Simulation summary

PBEsol gives ZrPdTe2S2 in P2/m a mean atomic volume of 22.1 Å3/atom.
PBE predicts that SrCoOS in Pmmm (at 6 GPa) has a mean atomic volume of 17.0 Å3/atom.
RPBE gives NiAl2 in I4/mmm a D(E) averaged from about 0.2 eV below to about 0.2 eV above E$_F$ of 0.271 states/eV per atom and a mean Fermi speed of 7.906 10⁵ m/s.
PBE predicts that C$_6$Si$_5$Sn in No. 156 has a conduction-band effective mass of 0.46 mₑ.
r2SCAN predicts that W7Ta in C2/m has a formation energy from the elements of -0.06 eV atom⁻¹.
LDA predicts that orthorhombic N$_2$SiZn (-1% uniaxial strain along [001]) has a mean atomic volume of 10.0 Å3/atom.
PET-OMat-S (machine-learned potential) predicts that B$_2$In$_2$P$_3$Sb in No. 42 has a G$_{VRH}$ of 20.51 GPa, an E$_{Hill}$ of 56.19 GPa, a Poisson's ratio ν$_H$ in the Hill approximation of 0.370, a polycrystalline P-wave velocity of 4.524 km s⁻¹, a S-wave velocity of the polycrystalline material of 2.054 km s⁻¹ and a Debye temperature from elastic constants of 254.4 K.
PET-OMat-S (machine-learned potential) gives Ir3NiGe2Si2 in Pm a lowest Γ-point phonon frequency excluding acoustic modes (imaginary reported as negative) of 84.62 cm⁻¹.
LDA predicts that In3PAs2 in P3m1 has a mean atomic volume of 26.7 Å3/atom.
SevenNet-0+D3(BJ) (machine-learned potential) gives SSe$_3$Sn$_2$ in No. 156 (at 3 GPa) a mean atomic volume of 22.6 Å3/atom.
BLYP predicts that CrHfN$_3$Ti in No. 44 has a net magnetic moment μ of 0.31 μ_B/atom.
r2SCAN gives cubic Ca$_3$Cl$_3$P a calculated minimum direct energy gap of 2.185 eV.